First-principles data

## bare Ru(0001) versus amorphous Ta2O5 with 4.7 OH per nm², initial uptake of RuO4 with no inhibitor, precursor at 10 Pa
transition-state theory on rev-vdW-DF2//r2SCAN+rVV10 (no better than guessing on published processes) results
remark: this method missed its lab check on sticking probabilities; first steps on ideal surfaces, not a film's selectivity; one patch of a glass that a learned potential made; the limits are for a further step that takes 1 s or no time; the slab has a lower form; this approach missed its lab check on selectivity; uptake on Ru(0001) may be too high; uptake on Ta2O5 may be too low
lower bound on the uptake rate on Ru(0001) relative to that on Ta2O5 at 150 °C, as log10: 15.0
lower bound on the uptake rate on Ru(0001) relative to that on Ta2O5 at 250 °C, as log10: 13.1
lower bound on the uptake rate on Ru(0001) relative to that on Ta2O5 at 350 °C, as log10: 11.7
upper limit of the log10 uptake-rate ratio Ru(0001)/Ta2O5 at 150 °C: 24.7
upper limit of the log10 uptake-rate ratio Ru(0001)/Ta2O5 at 250 °C: 23.3
upper limit of the log10 uptake-rate ratio Ru(0001)/Ta2O5 at 350 °C: 22.4